DFT results

PdFeTi2As2 (space group I-42d, No. 122), at 2.5 GPa by MACE-MPA-0+D3(BJ) (machine-learned potential) => cell volume per atom 15.1 Å³ per atom
HfTi5CrN7 (space group R3m, No. 160) by PET-OMat-S (machine-learned potential) => c44 169.3 GPa, isotropic Poisson ratio (VRH) 0.254, speed of sound (longitudinal, polycrystalline) 8.193 km s⁻¹, isotropic aggregate VS 4.704 km s⁻¹, Debye temperature from elastic wave velocities 727.1 K
C2H6N4Se2 (space group P2_1/c, No. 14), at 3 GPa by r²SCAN+D3(BJ)-ATM => me* 2.26 m₀
BiLi (space group P6_3/mmc, No. 194) by DFT-r2SCAN => density ρ 7.752 g/cm^3, mean nearest-neighbour distance 2.795 Å, lattice parameter a 4.458 Å, c 5.374 Å, minimum Bi–neighbor distance d_min 2.903 Å; vs measured: BiLi (tetragonal, P4/mmm): density 7.43 g/cm³ (X-ray)
cubic ZrO2 (space group Fm-3m) by DFT-HSE06 => calculated band gap Eg 5.02 eV; vs measured: band gap 5.8 eV (cubic fluorite, indirect)
RaSnH6 (space group R-3) by DFT-PBEsol => me* 0.25 m₀
TaPbNO2 (space group Imma, No. 74) by DFT-HSE06 => formation energy from the elements -1.63 eV/atom
Ag3AlGa2S6 (space group P31c) by DFT-HSE06 => calculated band gap Eg 2.08 eV
ZnNa2SiSe4 (space group I-42m, No. 121) by DFT-PBEsol => c44 -3.60 GPa, median of the optical transition energies 5.378 eV
HfTaGe (space group P4/nmm) by DFT-r2SCAN => lattice parameter a 3.828 Å, c 7.446 Å, density ρ 13.15 g/cm^3, mean nearest-neighbour distance 2.742 Å, minimum distance from Ge to its nearest neighbors 2.753 Å, longest center-to-vertex distance in the Ge coordination polyhedron 2.802 Å
Ni3PtV2 (space group P4/mmm, No. 123) by DFT-HSE06 => c33 328.0 GPa, c44 107.2 GPa, isotropic Poisson ratio (VRH) 0.352, speed of sound (longitudinal, polycrystalline) 5.577 km s⁻¹, isotropic aggregate VS 2.668 km s⁻¹, Debye temperature from elastic wave velocities 389.5 K
CoPbNaH6 (space group F-43m, No. 216) by DFT-HSE06 => cell volume per atom 10.4 Å³ per atom